DFT results

Sn4Cu3Au(010) (C2/m), d_slab = 4.2 Å by WC (remark: doubtful) -> D(E) averaged from about 0.2 eV below to about 0.2 eV above E_F 0.353 states/eV per atom
RuLuB4(010) (Pbam), d_slab = 11.4 Å by DFT (r2SCAN) -> D(E) averaged from about 0.2 eV below to about 0.2 eV above E_F 0.230 states/eV per atom